Calculated properties

* cubic magnesium titanium nitride MgTiN$_{2}$ (Fd-3m): DFT-HSE06 formation energy -1.44 eV per atom
* CuPSe (Pnma): HSEsol calculated band gap 0.00 eV
* bismutohauchecornite (Bi$_{2}$Ni$_{9}$S$_{8}$): DFT-r2SCAN volume 15.1 Å³ per atom
* rhombohedral CsSc$_{3}$Sb$_{2}$Te$_{2}$ (R-3m): r2SCAN+rVV10 surface energy of the lowest termination of the easiest face 0.48 J/m²
* Ta4Rh9Pt7 (Pm), (111) surface: DFT-r2SCAN surface energy 2.28 J/m²
* Ba2Sr3V3O13 (P-3), (0001) surface: r2SCAN+U adsorption energy of H on an anion 0.59 eV
* triclinic Ba$_{5}$SrPb$_{2}$Ti$_{3}$SnO$_{18}$ (P1): DFT-r2SCAN formation energy -2.73 eV per atom
* monoclinic titanium telluride TiTe$_{3}$ (P2$_{1}$/m): r2SCAN+D4 formation energy -0.58 eV per atom
* hexagonal beryllium aluminum nitride Be$_{3}$AlN$_{3}$ (P6$_{3}$/mmc): DFT-HSE06 calculated band gap 5.45 eV
* monoclinic MgHf$_{23}$C$_{12}$N$_{12}$ (Pm): DFT-r2SCAN formation energy -1.52 eV per atom
* rhombohedral NdMo$_{6}$As$_{2}$S$_{6}$ (R-3), (11-20) surface plane: DFT-r2SCAN (remark: on (11−20), next to As and Mo) barrier to splitting gaseous H2 in r2SCAN 0.04 eV, barrier to splitting adsorbed H2 in r2SCAN 0.49 eV, transition-state energy for splitting H2 in r2SCAN 0.04 eV, energy of H2's fragments side by side in r2SCAN 0.04 eV
* trigonal LiNb$_{6}$In$_{2}$B$_{3}$Bi$_{2}$ (P-3m1): DFT-r2SCAN bulk modulus 109 GPa